First-principles data

| formula | symmetry | functional | density ρ [g cm⁻³] | E_compound − E_competing phases [meV atom⁻¹] | cohesive energy [eV/atom] | DOS at EF [per eV per atom] |
|---|---|---|---|---|---|---|
| Pt2Ba | P6/mmm | DFT (PBE) | 11.06 | 21 | 5.07 | 0.16 |